DFT results

| Formula | Case | Method | Remark | Most stable charge state over the full Ge bandgap [e] |
|---|---|---|---|---|
| a Ge dangling bond (backed by three Ge) with added Cl near the interface of HfO2 on Ge(001) | 0.6 Å into the Ge from interface 2, the lower (001) face of Ge against HfO2 | HISS | one site in one model; shallow levels aren't counted; a lower structure may be missing; the passivant also bonds to other atoms; includes a wider rearrangement of the stack | 0.00 |
| Ge dangling bond (backed by two O and one Ge) with added F near the interface of GeO2 on Ge(001) (model 2) | at a depth of 1.2 Å in amorphous GeO₂ from interface 1 | r²SCAN | one site in one model; shallow levels aren't counted; a lower structure may be missing | 0.00 |
| interstitial H near the interface of pseudomorphic Ge on Si(001) | 2.7 Å into the Si from interface 1, bonded to 1 Ge + 1 Si at charge +1, bonded to 1 Si at charge -1 | r²SCAN | one site in one model; shallow levels aren't counted | -1 |
| a Ge dangling bond (backed by two Ge and one O) with added OH near the interface of SiO2 on Ge(001) | 0.6 Å into the Ge from interface 1 | r²SCAN | one site in one model; shallow levels aren't counted; a lower structure may be missing | 0.00 |